{"compound": "Mn3Fe2Co2", "space_group": "R-3m", "method": "DFT (r2SCAN)", "near-Fermi-level density of states (DOS, window half-width ≈ 0.2 eV) [states/eV per atom]": 1.516}
{"compound": "NbMoN2", "space_group": "P63/mmc", "system": "(11-20) surface, 5.8 Å film", "method": "DFT (r2SCAN)", "near-Fermi-level density of states (DOS, window half-width ≈ 0.2 eV) [states/eV per atom]": 0.424}
{"compound": "FeRh2Al8", "system": "(001) film, about 11 Å thick (on the ordered crystal's own axes), with Si for the outermost Al", "method": "hybrid DFT (HSE06)", "near-Fermi-level density of states (DOS, window half-width ≈ 0.2 eV) [states/eV per atom]": 0.162, "spin polarization around the Fermi energy [%]": 43.82, "maximum local spin moment [μ_B]": 2.658}
{"compound": "Sr2PtZn", "space_group": "P21/m", "system": "(100) surface, 5.8 Å film", "method": "N12", "near-Fermi-level density of states (DOS, window half-width ≈ 0.2 eV) [states/eV per atom]": 0.581}
{"compound": "tetragonal VPd5Cu4", "space_group": "P4/mmm", "method": "DFT (LDA)", "near-Fermi-level density of states (DOS, window half-width ≈ 0.2 eV) [states/eV per atom]": 0.554, "spin polarization around the Fermi energy [%]": 22.50, "maximum local spin moment [μ_B]": 1.210}
{"compound": "Ba2IrO6", "space_group": "Fm-3m", "system": "(110) surface, 5.7 Å film", "method": "hybrid DFT (HSE06)", "near-Fermi-level density of states (DOS, window half-width ≈ 0.2 eV) [states/eV per atom]": 0.488}
{"compound": "LaSnSe", "space_group": "P4/nmm", "system": "(100) surface, 12.5 Å film", "method": "DFT (LDA)", "near-Fermi-level density of states (DOS, window half-width ≈ 0.2 eV) [states/eV per atom]": 0.575}
{"compound": "Co2Si3", "system": "(0001) film, about 9 Å thick, with Al for the outermost Si", "method": "DFT-PBEsol", "near-Fermi-level density of states (DOS, window half-width ≈ 0.2 eV) [states/eV per atom]": 0.291}